First-principles data

formula, functional, remark, migration energy of the In–vacancy pair on Cu sites along [11-4] [eV], migration energy of the In interstitial or interstitialcy along [11-4] [eV]
diffusion of In along the Σ9 (221)[1-10] symmetric tilt grain boundary of fcc Cu, RPBE, the same calculation in r2SCAN missed its lab check; may depend on the cell's width, 1.11, 0.64